Simulation summary

At the DFT (r2SCAN) level, Ca substituting for Ba in Ba2IrO4 [I4/mmm] (1 in 10) shows a lattice constant a of 3.993 Å, a lattice constant c of 13.26 Å, a mean distance from the doped site to its 9 nearest neighbours of 2.648 Å and a change in volume per atom of -1.552 %.
At the DFT (PBEsol) level, the (10-10) surface of TaFeB [P-62m] (20.5 Å film) shows a work function of 3.92 eV.
According to BEEF-vdW, Zr<sub>2</sub>TaSi<sub>2</sub> [P4/mbm] (remark: doubtful: the average over energy may be far from the value at the Fermi level itself, and can even change the other way) has a density of states within about 0.4 eV of the Fermi level of 0.484 states/eV per atom.
At the DFT (PBEsol) level, PtRu<sub>3</sub>Al<sub>4</sub> [P4/mmm] shows a density of states within about 0.4 eV of the Fermi level of 0.574 states/eV per atom.
According to DFT-LDA, MgTaRu<sub>2</sub> (1 1 0) [Fm-3m] (6.6 Å thick film) has a density of states within about 0.2 eV of the Fermi level of 0.789 states/eV per atom.
At the hybrid DFT (HSE06) level, LaZnAs<sub>2</sub> [P4/nmm] (remark: doubtful: it includes the strain energy of another functional's geometry) shows an energy of formation of -0.91 eV per atom.
According to DFT (r2SCAN), Ba<sub>5</sub>Au<sub>2</sub>Ga [Fmmm] has a density of states within about 0.4 eV of the Fermi level of 0.980 states/eV per atom.
According to r2SCAN-L, MgCd<sub>2</sub>SSe<sub>2</sub> [P3m1] has a hole mass (harmonic mean over directions) of 0.613 m_e.
At the DFT (PBEsol) level, NbWPd<sub>2</sub>Si<sub>2</sub> [P2<sub>1</sub>/m] (remark: without LO-TO splitting) shows a top optical phonon of 421 cm⁻¹.
At the PET-MAD-S 1.6+D3(BJ) (machine-learned potential) level, ZrTeS<sub>4</sub> [C2/m] shows a shear modulus (Hill average) of 20.98 GPa, a Young's modulus (Hill average) of 51.56 GPa and a Poisson's ratio (Hill average) of 0.229.
According to DFT (r2SCAN), Hf<sub>2</sub>Au<sub>8</sub>Zn (0 0 1) [Immm] (12.7 Å thick film) has a surface energy of 1.43 J/m².
According to DFT (r2SCAN), P substituting for Te in Y5Te [P4/mmm] (1 in 4) has a density of states within about 0.4 eV of the Fermi level of 1.310 states/eV per atom.
According to DFT (PBEsol), Ga<sub>4</sub>Se<sub>3</sub>Te<sub>3</sub> (0 1 0) [Cm] (6.1 Å thick film) has a surface energy of 0.39 J/m².
At the hybrid DFT (HSE06) level, Si substituting for Ga (Si<sub>Ga</sub>) in V<sub>3</sub>Ga<sub>2</sub>C [P4<sub>1</sub>32] (1 in every 8 substituted) (remark: doubtful: it includes the strain energy of another functional's geometry) shows a substitution energy of -0.01 eV.
At the DFT (PBEsol) level, Ta<sub>2</sub>W<sub>4</sub>CN<sub>5</sub> [P3m1] shows a density of states within about 0.4 eV of the Fermi level of 0.332 states/eV per atom.
According to hybrid DFT (HSE06), IrCo<sub>2</sub> (11-20) [P-6m2] (7.8 Å thick film) (remark: not the ground state; doubtful: the run may have ended in a false, metastable or unconverged electronic or spin state) has a net moment of 1.51 μB per atom.